Task: estimate the r2SCAN result for Ag1 Al1 Ga2 Sr1 (I-4m2).
Answer: magnitude of the Al quadrupole coupling constant 3.81 MHz and highest nuclear quadrupole resonance frequency of aluminum 1.14 MHz

Q: What does r2SCAN give for Bi1 Sb2 Sc4 (I-42d)?
A: The DOS(EF) is 0.34 per eV per atom.

Q: What does r2SCAN give for Cu1 Gd1 Se3 Sn1 (Cmcm)?
A: The average Bader charge of Gd is 1.81 e, the average Bader charge of Cu is 0.28 e, the average Bader charge of Sn is 1.04 e and the average Bader charge of Se is -1.04 e.

Task: estimate the r2SCAN result for Hf6Rh5Ir (Immm).
Answer: average Bader charge of Hf 1.64 e, average Bader charge of Rh -1.54 e and average Bader charge of Ir -2.14 e